Calculated properties

Task: estimate the DFT-r2SCAN result for orthorhombic Nb3O8Ta (space group Cmmm) (under uniaxial strain of +1% in the [001] direction).
Answer: density of states within about 0.4 eV of the Fermi level 0.322 states/eV per atom, energy relative to the unstrained cell 0.538 meV/atom and uniaxial stress, positive in tension 1.755 GPa

Q: What does DFT (LDA) give for HfV4C3 (space group P63/mmc) (at 5 GPa)?
A: The density of states within about 0.4 eV of the Fermi level is 0.692 states/eV per atom.

Task: estimate the DFT-PBEsol result for Mn2Ti Laves phase ((0001)-plane biaxial strain: +1%).
Answer: density of states within about 0.4 eV of the Fermi level 1.315 states/eV per atom, energy relative to the unstrained cell 2.801 meV/atom and mean in-plane stress, positive in tension 3.610 GPa

Task: estimate the DFT (LDA) result for orthorhombic Hf3Ni2Si3 (space group Cmcm) ((001)-plane biaxial strain: +0.5%).
Answer: density of states within about 0.4 eV of the Fermi level 0.479 states/eV per atom